First-principles data

1. PtSeTe (P3m1), neutral Te vacancy defect (Vac(Te)), 27-atom simulation cell: DFT (PBE) near-Fermi-level density of states (DOS, window half-width ≈ 0.4 eV) 0.369 states/eV per atom
2. Si4C3Ge (P-4m2), C-site P (P(C)) (site 2 of 2), substituted fraction x = 1/12: DFT (r2SCAN) (remark: doubtful) near-Fermi-level density of states (DOS, window half-width ≈ 0.4 eV) 0.162 states/eV per atom
3. NiBiP (Pca21): AM05 near-Fermi-level density of states (DOS, window half-width ≈ 0.4 eV) 0.465 states/eV per atom
4. Zr4CN3 (R-3m), N-site O (O(N)) (site 2 of 2), 16.7% O doping: DFT (PBE) near-Fermi-level density of states (DOS, window half-width ≈ 0.4 eV) 0.321 states/eV per atom
5. PtCu (P3m1), Cu-site Co (Co(Cu)) (site 2 of 3), 16.7% Co doping: DFT (PBE) near-Fermi-level density of states (DOS, window half-width ≈ 0.4 eV) 0.713 states/eV per atom, spin polarization around the Fermi energy -22.27 %, M_tot per cell 2.145 μB, highest spin moment of any atom 1.817 μB
6. TaSiC2 (P-4m2): BLYP near-Fermi-level density of states (DOS, window half-width ≈ 0.4 eV) 0.537 states/eV per atom
7. PtCuAl4 (I422), neutral Al antisite on the Pt site (Al(Pt)), 24-atom simulation cell: DFT (PBE) near-Fermi-level density of states (DOS, window half-width ≈ 0.4 eV) 0.363 states/eV per atom
8. Si3CGe2 (P3m1), Si-site Ga (Ga(Si)) (next to 3 C and 1 Ge), doped with 16.7% gallium, biaxially strained by +2.25% in the ordered crystal's own (0001) plane: DFT (r2SCAN) near-Fermi-level density of states (DOS, window half-width ≈ 0.4 eV) 0.182 states/eV per atom
9. TaNbVN3 (Amm2), neutral V-on-Ta antisite, 30-atom cell: DFT (r2SCAN) near-Fermi-level density of states (DOS, window half-width ≈ 0.4 eV) 0.136 states/eV per atom
10. TaPbS2 (P63/mmc): DFT (PBEsol) near-Fermi-level density of states (DOS, window half-width ≈ 0.4 eV) 0.326 states/eV per atom
11. HfNbCN (R3m), N-site O (O(N)), 25% O doping: DFT (LDA) near-Fermi-level density of states (DOS, window half-width ≈ 0.4 eV) 0.287 states/eV per atom
12. TaWS2Se2 (P3m1), Bi substituting for Se (next to 3 W), 1 in 8: r2SCAN+D3(BJ)+SOC (remark: doubtful) near-Fermi-level density of states (DOS, window half-width ≈ 0.4 eV) 0.467 states/eV per atom
13. HfTiNbN3 (I4mm): DFT (PBE) near-Fermi-level density of states (DOS, window half-width ≈ 0.4 eV) 0.354 states/eV per atom
14. TaCo2Al (P4/mmm): LAK near-Fermi-level density of states (DOS, window half-width ≈ 0.4 eV) 0.600 states/eV per atom
15. ordered TiSi0.75Ge0.25 (Fmmm), Si-site As (As(Si)) (next to 2 Ge, 2 Si and 8 Ti), 8.33% As doping: DFT (r2SCAN) near-Fermi-level density of states (DOS, window half-width ≈ 0.4 eV) 0.563 states/eV per atom
16. gallium(III) antimonide (GaSb) (P4/nmm): r2SCAN+SOC (remark: doubtful: it relaxed to a cell whose proportions differ from the given one's by over 8%) near-Fermi-level density of states (DOS, window half-width ≈ 0.4 eV) 0.292 states/eV per atom
17. Y2Al2GeSi (C2/m), Ge-site As (As(Ge)), 16.7% As doping: DFT (PBE) near-Fermi-level density of states (DOS, window half-width ≈ 0.4 eV) 0.295 states/eV per atom
18. ThRu2B2 (Fddd), Ru-site Fe (Fe(Ru)), 12.5% Fe doping: TPSS near-Fermi-level density of states (DOS, window half-width ≈ 0.4 eV) 0.386 states/eV per atom
19. Mn2As (P4/nmm), neutral Mn vacancy (13-fold site), 24-atom cell: DFT (PBEsol) near-Fermi-level density of states (DOS, window half-width ≈ 0.4 eV) 0.733 states/eV per atom, spin polarization around the Fermi energy -16.65 %, M_tot per cell 36.35 μB, highest spin moment of any atom 3.021 μB
20. beta-MgPd3 (Pm-3m): r2SCAN+SOC near-Fermi-level density of states (DOS, window half-width ≈ 0.4 eV) 0.767 states/eV per atom
21. NbMoSe4 (P-6m2), neutral Nb vacancy defect (Vac(Nb)), 24-atom simulation cell: PBE+D3(BJ) near-Fermi-level density of states (DOS, window half-width ≈ 0.4 eV) 0.291 states/eV per atom
22. Y3ScB8 (P6/mmm): DFT (LDA) near-Fermi-level density of states (DOS, window half-width ≈ 0.4 eV) 0.345 states/eV per atom
23. MgSi (P-1), Mg-site Zn (Zn(Mg)) (site 2 of 3), substituted fraction x = 1/18: RPBE+D3 near-Fermi-level density of states (DOS, window half-width ≈ 0.4 eV) 0.271 states/eV per atom
24. Al3GaN2As2 (Cmm2): PBE+D3(BJ) near-Fermi-level density of states (DOS, window half-width ≈ 0.4 eV) 0.157 states/eV per atom